Task: estimate the r2SCAN+rVV10 result for polar orthorhombic (Pca21) Hf0.5Zr0.5O2 with Al on 3.12% of the cation sites, Gd on 3.12% of the cation sites and compensating vacancies on 1.56% of the O sites (stress-free, one quasi-random Hf15Zr15AlGdO63 cell).
Answer: mean Bader charge of Al 2.57 e, mean Bader charge of Hf 2.73 e, mean Bader charge of Zr 2.69 e, mean Bader charge of Gd 2.21 e and mean Bader charge of O -1.37 e